Simulation summary

| formula | system | theory | remark | isotropic hyperfine parameter a for ²⁷Al [MHz] | ²⁷Al anisotropic hyperfine constant b (A∥ = a + 2b) [MHz] |
|---|---|---|---|---|---|
| wurtzite aluminium nitride | (V_N–C_N) defect complex, charge -1, spin 1/2, about Cs symmetry, nucleus: Al with 4 N at 1.87 to 1.89 Å, 5.95 Å from the atom with the most spin | HSE06 | the isotropic part lacks core polarization | 20.2 | 1.71 |
| sapphire (aluminum(III) oxide) | (V_O–Ge_Al) defect complex, charge 0, spin 1/2, about C1 symmetry, nucleus: Al with 5 O at 1.85 to 1.97 Å, 2.91 Å from the atom with the most spin | DD-PBE0 on HSE06 geometries | the isotropic part lacks core polarization | 318 | 16.9 |